a pair of neutral La and Tl atoms in vacuum (energetically most favorable electronic state identified) was studied in scalar-relativistic r²SCAN, where its highest occupied one-electron energy level at an internuclear separation of 0.4 Å equals -5.49 eV, its highest occupied one-electron energy level at an internuclear separation of 0.45 Å equals -4.43 eV, its highest occupied one-electron energy level at an internuclear separation of 0.5 Å equals -4.31 eV, its highest occupied one-electron energy level at an internuclear separation of 0.6 Å equals -5.33 eV, its highest occupied one-electron energy level at an internuclear separation of 0.7 Å equals -3.24 eV and its highest occupied one-electron energy level at an internuclear separation of 0.8 Å equals -3.43 eV.

an isolated pair of neutral Ga and Tc atoms (lowest electronic state found) was studied in scalar-relativistic r²SCAN, where its highest occupied one-electron energy level at an internuclear separation of 2.2 Å equals -4.38 eV.

Within scalar-relativistic r²SCAN, a pair of neutral Tc and Cs atoms in vacuum (energetically most favorable electronic state identified) is found to have a highest occupied one-electron energy level at an internuclear separation of 0.35 Å of -4.68 eV, a highest occupied one-electron energy level at an internuclear separation of 0.4 Å of -3.72 eV, a highest occupied one-electron energy level at an internuclear separation of 0.45 Å of -4.63 eV, a highest occupied one-electron energy level at an internuclear separation of 0.5 Å of -5.62 eV, a highest occupied one-electron energy level at an internuclear separation of 0.6 Å of -3.46 eV and a highest occupied one-electron energy level at an internuclear separation of 0.7 Å of -3.31 eV.

Within scalar-relativistic r²SCAN, a pair of neutral Ar and Mn atoms in vacuum (energetically most favorable electronic state identified) is found to have a highest occupied one-electron energy level at an internuclear separation of 1.1 Å of -4.59 eV, a highest occupied one-electron energy level at an internuclear separation of 1.2 Å of -3.74 eV, a highest occupied one-electron energy level at an internuclear separation of 1.3 Å of -3.17 eV, a highest occupied one-electron energy level at an internuclear separation of 1.4 Å of -2.77 eV, a highest occupied one-electron energy level at an internuclear separation of 1.5 Å of -2.49 eV and a highest occupied one-electron energy level at an internuclear separation of 1.6 Å of -3.49 eV.

Within scalar-relativistic r²SCAN, a pair of neutral Ag and Bi atoms in vacuum (energetically most favorable electronic state identified) is found to have a highest occupied one-electron energy level at an internuclear separation of 1.5 Å of -5.18 eV, a highest occupied one-electron energy level at an internuclear separation of 1.6 Å of -5.36 eV, a highest occupied one-electron energy level at an internuclear separation of 1.8 Å of -5.29 eV, a highest occupied one-electron energy level at an internuclear separation of 2 Å of -5.19 eV, a highest occupied one-electron energy level at an internuclear separation of 2.2 Å of -5.15 eV and a highest occupied one-electron energy level at an internuclear separation of 2.4 Å of -5.14 eV.

Within scalar-relativistic r²SCAN, a pair of neutral C and Rb atoms in vacuum (energetically most favorable electronic state identified) is found to have a highest occupied one-electron energy level at an internuclear separation of 0.4 Å of -3.48 eV, a highest occupied one-electron energy level at an internuclear separation of 0.45 Å of -3.43 eV, a highest occupied one-electron energy level at an internuclear separation of 0.5 Å of -3.56 eV, a highest occupied one-electron energy level at an internuclear separation of 0.6 Å of -4.10 eV, a highest occupied one-electron energy level at an internuclear separation of 0.7 Å of -4.35 eV and a highest occupied one-electron energy level at an internuclear separation of 0.8 Å of -4.04 eV.

an isolated pair of neutral P and Ru atoms (lowest electronic state found) was studied in scalar-relativistic r²SCAN, where its highest occupied one-electron energy level at an internuclear separation of 0.5 Å equals -5.24 eV, its highest occupied one-electron energy level at an internuclear separation of 0.6 Å equals -5.03 eV, its highest occupied one-electron energy level at an internuclear separation of 0.7 Å equals -4.75 eV, its highest occupied one-electron energy level at an internuclear separation of 0.8 Å equals -5.18 eV, its highest occupied one-electron energy level at an internuclear separation of 0.9 Å equals -4.65 eV and its highest occupied one-electron energy level at an internuclear separation of 1 Å equals -3.50 eV.

a pair of neutral F and V atoms in vacuum (energetically most favorable electronic state identified) was studied in scalar-relativistic r²SCAN, where its highest occupied one-electron energy level at an internuclear separation of 0.4 Å equals -4.25 eV, its highest occupied one-electron energy level at an internuclear separation of 0.45 Å equals -3.97 eV, its highest occupied one-electron energy level at an internuclear separation of 0.5 Å equals -3.48 eV, its highest occupied one-electron energy level at an internuclear separation of 0.6 Å equals -3.34 eV, its highest occupied one-electron energy level at an internuclear separation of 0.7 Å equals -3.02 eV and its highest occupied one-electron energy level at an internuclear separation of 0.8 Å equals -2.37 eV.

a pair of neutral H and Nb atoms in vacuum (energetically most favorable electronic state identified) was studied in scalar-relativistic r²SCAN, where its highest occupied one-electron energy level at an internuclear separation of 1.2 Å equals -4.12 eV, its highest occupied one-electron energy level at an internuclear separation of 1.3 Å equals -4.15 eV and its highest occupied one-electron energy level at an internuclear separation of 1.4 Å equals -4.20 eV.

Within scalar-relativistic r²SCAN, an isolated pair of neutral Ca and Cd atoms (lowest electronic state found) is found to have a highest occupied one-electron energy level at an internuclear separation of 3.25 Å of -3.56 eV.

a pair of neutral La and Au atoms in vacuum (energetically most favorable electronic state identified) was studied in scalar-relativistic r²SCAN, where its highest occupied one-electron energy level at an internuclear separation of 1.5 Å equals -3.02 eV, its highest occupied one-electron energy level at an internuclear separation of 1.6 Å equals -2.91 eV, its highest occupied one-electron energy level at an internuclear separation of 1.8 Å equals -2.67 eV, its highest occupied one-electron energy level at an internuclear separation of 2 Å equals -3.01 eV, its highest occupied one-electron energy level at an internuclear separation of 2.2 Å equals -2.80 eV and its highest occupied one-electron energy level at an internuclear separation of 2.4 Å equals -2.92 eV.

Within scalar-relativistic r²SCAN, an isolated pair of neutral N and Si atoms (lowest electronic state found) is found to have a highest occupied one-electron energy level at an internuclear separation of 0.1 Å of -2.50 eV, a highest occupied one-electron energy level at an internuclear separation of 0.125 Å of -2.44 eV, a highest occupied one-electron energy level at an internuclear separation of 0.2 Å of -2.03 eV, a highest occupied one-electron energy level at an internuclear separation of 0.25 Å of -3.62 eV, a highest occupied one-electron energy level at an internuclear separation of 0.3 Å of -4.07 eV and a highest occupied one-electron energy level at an internuclear separation of 0.35 Å of -3.84 eV.

Within scalar-relativistic r²SCAN, a pair of neutral Ti and Xe atoms in vacuum (energetically most favorable electronic state identified) is found to have a highest occupied one-electron energy level at an internuclear separation of 0.25 Å of -4.70 eV, a highest occupied one-electron energy level at an internuclear separation of 0.3 Å of -5.63 eV, a highest occupied one-electron energy level at an internuclear separation of 0.35 Å of -5.30 eV, a highest occupied one-electron energy level at an internuclear separation of 0.4 Å of -5.27 eV, a highest occupied one-electron energy level at an internuclear separation of 0.45 Å of -3.79 eV and a highest occupied one-electron energy level at an internuclear separation of 0.5 Å of -4.09 eV.

a pair of neutral Se and Au atoms in vacuum (energetically most favorable electronic state identified) was studied in scalar-relativistic r²SCAN, where its highest occupied one-electron energy level at an internuclear separation of 0.35 Å equals -3.58 eV, its highest occupied one-electron energy level at an internuclear separation of 0.4 Å equals -3.39 eV, its highest occupied one-electron energy level at an internuclear separation of 0.45 Å equals -3.85 eV, its highest occupied one-electron energy level at an internuclear separation of 0.5 Å equals -3.42 eV, its highest occupied one-electron energy level at an internuclear separation of 0.6 Å equals -2.82 eV and its highest occupied one-electron energy level at an internuclear separation of 0.7 Å equals -2.64 eV.

a pair of neutral Ga and Hg atoms in vacuum (energetically most favorable electronic state identified) was studied in scalar-relativistic r²SCAN, where its highest occupied one-electron energy level at an internuclear separation of 1.4 Å equals -4.53 eV, its highest occupied one-electron energy level at an internuclear separation of 1.5 Å equals -4.37 eV, its highest occupied one-electron energy level at an internuclear separation of 1.6 Å equals -4.24 eV, its highest occupied one-electron energy level at an internuclear separation of 1.8 Å equals -4.03 eV, its highest occupied one-electron energy level at an internuclear separation of 2 Å equals -3.86 eV and its highest occupied one-electron energy level at an internuclear separation of 2.2 Å equals -3.70 eV.

a pair of neutral Cr and Pb atoms in vacuum (energetically most favorable electronic state identified) was studied in scalar-relativistic r²SCAN, where its highest occupied one-electron energy level at an internuclear separation of 0.3 Å equals -2.59 eV, its highest occupied one-electron energy level at an internuclear separation of 0.35 Å equals -3.50 eV, its highest occupied one-electron energy level at an internuclear separation of 0.4 Å equals -4.42 eV, its highest occupied one-electron energy level at an internuclear separation of 0.45 Å equals -4.67 eV, its highest occupied one-electron energy level at an internuclear separation of 0.5 Å equals -4.83 eV and its highest occupied one-electron energy level at an internuclear separation of 0.6 Å equals -5.00 eV.

a pair of neutral Na and Cs atoms in vacuum (energetically most favorable electronic state identified) was studied in scalar-relativistic r²SCAN (remark: the basis may hold a barely bound electron too tightly), where its highest occupied one-electron energy level at an internuclear separation of 0.35 Å equals -0.87 eV.

a pair of neutral Sn and Hg atoms in vacuum (energetically most favorable electronic state identified) was studied in scalar-relativistic r²SCAN, where its highest occupied one-electron energy level at an internuclear separation of 1.5 Å equals -5.45 eV, its highest occupied one-electron energy level at an internuclear separation of 1.6 Å equals -5.25 eV, its highest occupied one-electron energy level at an internuclear separation of 1.8 Å equals -4.97 eV, its highest occupied one-electron energy level at an internuclear separation of 2 Å equals -4.78 eV, its highest occupied one-electron energy level at an internuclear separation of 2.2 Å equals -4.63 eV and its highest occupied one-electron energy level at an internuclear separation of 2.4 Å equals -4.51 eV.

Within scalar-relativistic r²SCAN, an isolated pair of neutral H and Li atoms (lowest electronic state found) is found to have a highest occupied one-electron energy level at an internuclear separation of 0.25 Å of -5.08 eV, a highest occupied one-electron energy level at an internuclear separation of 0.3 Å of -4.80 eV, a highest occupied one-electron energy level at an internuclear separation of 0.35 Å of -4.53 eV, a highest occupied one-electron energy level at an internuclear separation of 0.4 Å of -4.33 eV, a highest occupied one-electron energy level at an internuclear separation of 0.45 Å of -4.10 eV and a highest occupied one-electron energy level at an internuclear separation of 0.5 Å of -3.77 eV.

a pair of neutral Ca and Bi atoms in vacuum (energetically most favorable electronic state identified) was studied in scalar-relativistic r²SCAN, where its highest occupied one-electron energy level at an internuclear separation of 0.7 Å equals -3.14 eV, its highest occupied one-electron energy level at an internuclear separation of 0.8 Å equals -3.34 eV, its highest occupied one-electron energy level at an internuclear separation of 0.9 Å equals -3.58 eV, its highest occupied one-electron energy level at an internuclear separation of 1 Å equals -4.51 eV, its highest occupied one-electron energy level at an internuclear separation of 1.1 Å equals -4.07 eV and its highest occupied one-electron energy level at an internuclear separation of 1.2 Å equals -3.33 eV.

Within scalar-relativistic r²SCAN, a pair of neutral H and Pb atoms in vacuum (energetically most favorable electronic state identified) is found to have a highest occupied one-electron energy level at an internuclear separation of 0.07 Å of -5.49 eV, a highest occupied one-electron energy level at an internuclear separation of 0.1 Å of -5.49 eV, a highest occupied one-electron energy level at an internuclear separation of 0.125 Å of -5.47 eV, a highest occupied one-electron energy level at an internuclear separation of 0.15 Å of -5.45 eV, a highest occupied one-electron energy level at an internuclear separation of 0.2 Å of -5.44 eV and a highest occupied one-electron energy level at an internuclear separation of 0.25 Å of -5.42 eV.

a pair of neutral B and Cu atoms in vacuum (energetically most favorable electronic state identified) was studied in scalar-relativistic r²SCAN, where its highest occupied one-electron energy level at an internuclear separation of 0.1 Å equals -6.41 eV, its highest occupied one-electron energy level at an internuclear separation of 0.125 Å equals -6.39 eV, its highest occupied one-electron energy level at an internuclear separation of 0.15 Å equals -6.47 eV, its highest occupied one-electron energy level at an internuclear separation of 0.2 Å equals -6.40 eV, its highest occupied one-electron energy level at an internuclear separation of 0.25 Å equals -6.28 eV and its highest occupied one-electron energy level at an internuclear separation of 0.3 Å equals -6.30 eV.

a pair of neutral Y and Ta atoms in vacuum (energetically most favorable electronic state identified) was studied in scalar-relativistic r²SCAN, where its highest occupied one-electron energy level at an internuclear separation of 0.8 Å equals -5.47 eV, its highest occupied one-electron energy level at an internuclear separation of 0.9 Å equals -4.73 eV, its highest occupied one-electron energy level at an internuclear separation of 1 Å equals -5.05 eV, its highest occupied one-electron energy level at an internuclear separation of 1.1 Å equals -4.78 eV, its highest occupied one-electron energy level at an internuclear separation of 1.2 Å equals -4.05 eV and its highest occupied one-electron energy level at an internuclear separation of 1.3 Å equals -3.61 eV.

Within scalar-relativistic r²SCAN, an isolated pair of neutral S and Ti atoms (lowest electronic state found) is found to have a highest occupied one-electron energy level at an internuclear separation of 1.6 Å of -3.64 eV and a highest occupied one-electron energy level at an internuclear separation of 1.8 Å of -4.23 eV.